Simulation summary

compound  space group  case  theory  net magnetic moment [μB per atom]
MnFe3PtPd  Pmm2  (110) surface, 8.5 Å film  vdW-DF  2.21